DFT results

r2SCAN meta-GGA gives Li₈CeO₆ (space group R3̄, rhombohedral) an average Bader volume per Li atom of 3.0 Å^3, an average Bader volume per Ce atom of 15.4 Å^3 and an average Bader volume per O atom of 17.5 Å^3.

r2SCAN+rVV10 gives Ba₂S (space group P4₂/mnm, tetragonal) an average Bader volume per Ba atom of 46.0 Å^3 and an average Bader volume per S atom of 36.8 Å^3.

r2SCAN meta-GGA predicts that Sc₂Ir₃Ga (space group P3̄m1, trigonal) has an average Bader volume per Sc atom of 9.0 Å^3, an average Bader volume per Ir atom of 21.2 Å^3 and an average Bader volume per Ga atom of 11.5 Å^3.

r2SCAN meta-GGA gives Pd5Pt2Cu (space group I4/mmm) an average Bader volume per Pd atom of 14.6 Å^3, an average Bader volume per Pt atom of 16.2 Å^3 and an average Bader volume per Cu atom of 11.1 Å^3.

r2SCAN+rVV10 predicts that Ag₃AsSe₄ (space group P4̄3m, cubic) has an average Bader volume per Ag atom of 23.5 Å^3, an average Bader volume per As atom of 19.0 Å^3 and an average Bader volume per Se atom of 29.0 Å^3.

r2SCAN meta-GGA predicts that Cs₂HgZnF₆ (space group Fm3̄m, cubic) has an average Bader volume per Cs atom of 30.1 Å^3, an average Bader volume per Hg atom of 17.6 Å^3, an average Bader volume per Zn atom of 8.6 Å^3 and an average Bader volume per F atom of 13.7 Å^3.

r2SCAN+rVV10 predicts that Os₃H₂C₈O₈S₂ (space group C2/c, monoclinic) has an average Bader volume per Os atom of 15.7 Å^3, an average Bader volume per H atom of 8.1 Å^3, an average Bader volume per C atom of 10.2 Å^3, an average Bader volume per O atom of 19.2 Å^3 and an average Bader volume per S atom of 25.3 Å^3.

r2SCAN+rVV10 predicts that Rb₃Tl₂Cl₃F₂ (space group I4/mmm, tetragonal) has an average Bader volume per Rb atom of 28.6 Å^3, an average Bader volume per Tl atom of 35.3 Å^3, an average Bader volume per Cl atom of 38.9 Å^3 and an average Bader volume per F atom of 16.9 Å^3.

r2SCAN+rVV10 gives CaIn₂Sb₂ (space group R3̄m, rhombohedral) an average Bader volume per Ca atom of 15.5 Å^3, an average Bader volume per In atom of 28.9 Å^3 and an average Bader volume per Sb atom of 42.8 Å^3.

r2SCAN meta-GGA predicts that NaMnSb (space group P4/nmm, tetragonal) has an average Bader volume per Na atom of 10.5 Å^3, an average Bader volume per Mn atom of 16.4 Å^3 and an average Bader volume per Sb atom of 47.2 Å^3.

r2SCAN meta-GGA gives ordered Ta₀.₅Nb₀.₅Mo (space group P4/mmm, tetragonal) an average Bader volume per Ta atom of 15.8 Å^3, an average Bader volume per Nb atom of 14.8 Å^3 and an average Bader volume per Mo atom of 18.0 Å^3.

r2SCAN meta-GGA predicts that La₄ZnAl (space group C2/m, monoclinic) has an average Bader volume per La atom of 30.7 Å^3, an average Bader volume per Zn atom of 28.9 Å^3 and an average Bader volume per Al atom of 33.0 Å^3.

r2SCAN meta-GGA predicts that Sr₂Mg₄Au₃In (space group P4̄m2, tetragonal) has an average Bader volume per Sr atom of 21.2 Å^3, an average Bader volume per Mg atom of 8.2 Å^3, an average Bader volume per Au atom of 44.8 Å^3 and an average Bader volume per In atom of 36.4 Å^3.

r2SCAN meta-GGA predicts that KSbO3-type La₃Ir₃O₁₁ has an average Bader volume per La atom of 17.9 Å^3, an average Bader volume per Ir atom of 11.8 Å^3 and an average Bader volume per O atom of 11.4 Å^3.

r2SCAN+rVV10 gives Sr₂MgBr₆ (space group P2₁/c, monoclinic) an average Bader volume per Sr atom of 19.2 Å^3, an average Bader volume per Mg atom of 5.8 Å^3 and an average Bader volume per Br atom of 36.7 Å^3.

r2SCAN meta-GGA predicts that Ca₂Pd₃ZnGe₄ (space group P4̄m2, tetragonal) has an average Bader volume per Ca atom of 14.0 Å^3, an average Bader volume per Pd atom of 21.9 Å^3, an average Bader volume per Zn atom of 15.6 Å^3 and an average Bader volume per Ge atom of 19.7 Å^3.

r2SCAN meta-GGA gives Sr₃SbBO₃ (space group P6₃/mmc, hexagonal) an average Bader volume per Sr atom of 19.2 Å^3, an average Bader volume per Sb atom of 61.2 Å^3, an average Bader volume per B atom of 1.8 Å^3 and an average Bader volume per O atom of 16.2 Å^3.

r2SCAN meta-GGA predicts that Sc₂PtB₆ (space group Pbam, orthorhombic) has an average Bader volume per Sc atom of 9.4 Å^3, an average Bader volume per Pt atom of 16.3 Å^3 and an average Bader volume per B atom of 8.8 Å^3.

r2SCAN+rVV10 predicts that C11H15LaO10 (space group P-1) has an average Bader volume per La atom of 17.6 Å^3, an average Bader volume per H atom of 4.6 Å^3, an average Bader volume per C atom of 8.7 Å^3 and an average Bader volume per O atom of 16.4 Å^3.

r2SCAN meta-GGA predicts that K₂PdF₅ (space group P4/mmm, tetragonal) has an average Bader volume per K atom of 20.3 Å^3, an average Bader volume per Pd atom of 11.6 Å^3 and an average Bader volume per F atom of 15.6 Å^3.

r2SCAN meta-GGA gives Gd2HfO5 (space group Cmcm) an average Bader volume per Gd atom of 15.8 Å^3, an average Bader volume per Hf atom of 10.6 Å^3 and an average Bader volume per O atom of 17.1 Å^3.

r2SCAN meta-GGA predicts that LaRhCuGa₂ (space group I4̄m2, tetragonal) has an average Bader volume per La atom of 22.0 Å^3, an average Bader volume per Rh atom of 21.2 Å^3, an average Bader volume per Cu atom of 15.9 Å^3 and an average Bader volume per Ga atom of 17.4 Å^3.

r2SCAN meta-GGA predicts that CeNi₅Sn (space group P6₃/mmc, hexagonal) has an average Bader volume per Ce atom of 18.0 Å^3, an average Bader volume per Ni atom of 12.6 Å^3 and an average Bader volume per Sn atom of 18.1 Å^3.

r2SCAN meta-GGA predicts that Y3Ga5TiO14 (space group P321) has an average Bader volume per Y atom of 12.9 Å^3, an average Bader volume per Ga atom of 8.1 Å^3, an average Bader volume per Ti atom of 6.9 Å^3 and an average Bader volume per O atom of 13.6 Å^3.

r2SCAN meta-GGA gives ZrBeHg (space group Cmcm, orthorhombic) an average Bader volume per Zr atom of 15.8 Å^3, an average Bader volume per Be atom of 7.3 Å^3 and an average Bader volume per Hg atom of 25.1 Å^3.

r2SCAN+rVV10 predicts that Ba₃Hf₂S₇ (space group Cmmm, orthorhombic) has an average Bader volume per Ba atom of 27.8 Å^3, an average Bader volume per Hf atom of 11.7 Å^3 and an average Bader volume per S atom of 28.8 Å^3.

r2SCAN meta-GGA gives Ba2TaO4 (space group I4/mmm) an average Bader volume per Ba atom of 23.9 Å^3, an average Bader volume per Ta atom of 9.8 Å^3 and an average Bader volume per O atom of 13.6 Å^3.

r2SCAN+rVV10 gives LiBaLaBr6 (space group P-31c) an average Bader volume per Li atom of 4.0 Å^3, an average Bader volume per Ba atom of 28.9 Å^3, an average Bader volume per La atom of 21.7 Å^3 and an average Bader volume per Br atom of 43.0 Å^3.

r2SCAN meta-GGA gives YCu₂Si₂ (space group I4/mmm, tetragonal) an average Bader volume per Y atom of 14.8 Å^3, an average Bader volume per Cu atom of 14.0 Å^3 and an average Bader volume per Si atom of 17.5 Å^3.

r2SCAN meta-GGA predicts that Ag4TeS4 (space group I4/m) has an average Bader volume per Ag atom of 22.2 Å^3, an average Bader volume per Te atom of 28.3 Å^3 and an average Bader volume per S atom of 24.2 Å^3.

r2SCAN meta-GGA gives Sr₂NiSi₃ (space group Pmm2, orthorhombic) an average Bader volume per Sr atom of 19.3 Å^3, an average Bader volume per Ni atom of 20.6 Å^3 and an average Bader volume per Si atom of 24.6 Å^3.

r2SCAN+rVV10 predicts that Gd₆BCl₁₂ (space group R3̄, rhombohedral) has an average Bader volume per Gd atom of 17.3 Å^3, an average Bader volume per B atom of 23.8 Å^3 and an average Bader volume per Cl atom of 31.8 Å^3.